Computed values

Formula; Space group; System; Functional; Remark; Result; experimental value
Rh₄CoNi₅(100) surface; C2/m; 19.1 Å film; hybrid DFT (HSE06); -; largest on-site spin moment 2.361 Bohr magnetons; -
Ag₂Se; Pnma; -; DFT-LDA; -; calculated band gap E_g 0.0 eV; Ag2Se (P212121): band gap = 0.07 eV (approximate)
Sc3VRu4; P4/mmm; Nb substituting for Sc (14-fold site), 1 in 12; hybrid DFT (HSE06); doubtful; ΔE_sub -0.3 eV; -
Au2GeO3; Cc; -; PBEsol+D3(BJ); doubtful: it includes the strain energy of another functional's geometry; formation energy -0.5 eV/atom; -
TiPdZn₂; F4̄3m; -; DFT (r2SCAN); -; "N(E) within ~0.2 eV of E_F 0.472 states/eV per atom; mean Fermi speed 3.344 10⁵ m/s"; -
MgZn3S2Te2; Pm; -; DFT (r2SCAN); -; "unit-cell parameter a 6.675 Å; cell parameter along the b axis 4.090 Å; lattice constant c 7.248 Å"; -
Na₂CN₂(010) surface; C2/m; 19.8 Å film; DFT (r2SCAN); -; E_surf 0.4 J m⁻²; -
Mg₂AuAg(110) surface; Fm3̄m; 11.5 Å film; r2SCAN+D3(BJ)-ATM+SOC; -; N(E) within ~0.2 eV of E_F 0.332 states/eV per atom; -
Sn4SSe7; -; sheet; DFT (PBEsol); doubtful; ionisation energy 6.0 eV; -
2H-MoS₂; -; Mo-site Ce (CeMo), 1 in 8; DD-RSH-CAM; doubtful: the moment doesn't fit the electron count, so bands are partly filled on this k-mesh; "calculated largest eigenvalue gap in the neighborhood of the Fermi level 0.742 eV; calculated energy gap between occupied and unoccupied states 0.000 eV; total magnetization of the cell 0.500 Bohr magnetons; largest on-site spin moment 0.115 Bohr magnetons"; -
Be₂Zn₃SSe₄(010) surface; Cm; 5.7 Å film; DFT (r2SCAN); -; electron affinity 3.6 eV; -
Y₃Ir(100) surface; Pnma; 3.6 Å film; DFT (r2SCAN); -; "average nearest-neighbour interatomic distance 2.653 Å; film thickness (nucleus to nucleus) 3.499 Å; smallest interatomic separation 2.493 Å"; -